Computed values

DFT (PBE) run on B2 cobalt aluminide (Pm-3m) finished: DOS within ~0.2 eV of E_F = 0.429 states/eV per atom
DFT (PBE) run on Cu2AlN2I (I-4m2), (100) surface, 5.7 Å film finished: DOS within ~0.2 eV of E_F = 0.493 states/eV per atom
PET-MAD-S 1.6 (machine-learned potential) run on orthorhombic Ga2AlP3 (Imm2), (010) slab, t_film = 11.7 Å finished: surface energy per unit area = 0.85 J m-2
DFT (PBE) run on TiCrBr2Cl4, sheet finished: magnetic moment = 0.50 μB per atom
PET-OMat-S (machine-learned potential) run on Hf2Ta2S4Te3Se, 2D slab finished: mixing enthalpy ΔH_mix with respect to HfTaS2Se2 and HfTaS2Te2 in the same 2D structure = 1.628 meV per atom
r2SCAN meta-GGA run on orthorhombic CoNi2Si6 (Immm), (100) slab, t_film = 3.8 Å finished: work function φ = 4.67 eV
optB88-vdW run on Sc3InN4 (C2/m), (010) surface, 4.9 Å film finished: work function φ = 3.89 eV
HSE06@PBE run on CsRbAu2Se2, (010) slab, approximately 11 Å thick, indexed in the ordered unit cell, with K on the outermost Rb sites finished: calculated band gap E_g = 2.39 eV
DFT (PBEsol) run on cubic Co2ZnGe (Fm-3m), (110) slab, t_film = 6.0 Å finished: average nearest-neighbor distance = 2.409 Å, separation of the film's two opposite outermost atomic planes = 4.548 Å, minimum nearest-neighbour distance = 2.358 Å
rev-vdW-DF2 run on monoclinic Sn2Si3C4Ge (Cm), N_C (site 3 of 4), site fraction 1/12 finished: DOS within ~0.4 eV of E_F = 0.140 states/eV per atom
optB88-vdW run on orthorhombic hafnium oxide (HfO2) (Pbca), (001) slab, t_film = 5.1 Å finished: ionization energy = 7.69 eV
DFT (PBEsol) run on ilmenite-type MnGeO3 (R-3), neutral H interstitial, 40-atom cell finished: calculated maximum gap around the Fermi energy = 0.294 eV, calculated occupied-unoccupied gap = 0.000 eV